Within PBEsol, a 5-atom Mn cluster on bare wurtzite ZnO(10-10) (lowest form found, unreacted with the surface) (remark: the same calculation in r2SCAN+rVV10 missed its lab check; the intact adatom is only metastable; the flat form isn't level) is found to have a per-atom dissociation energy of the supported cluster into isolated adatoms of 0.30 eV.
Within PBEsol on HSE06 geometries, Cr on Ga's site in zinc-blende GaAs (space group F-43m) (charge 0, spin 3/2, about C3v symmetry, nucleus: As with 3 Ga at 2.44 to 2.47 Å and 1 Cr at 2.46 Å, 2.46 Å from the atom with the most spin, mean of 3 alike) is found to have a ⁷⁵As nuclear quadrupole coupling constant of -48.0 MHz and a spin-up minus spin-down electron count in the atom's Voronoi cell of -0.077 electrons.